Calculated properties

Task: estimate the MACE-MPA-0 (machine-learned potential) result for Sr2AgAuO4 (C2/m).
Answer: atomic volume 16.3 Å³/atom

Q: What does DFT-r2SCAN give for B8As7P (P3m1)?
A: The electron band mass is 0.31 mₑ.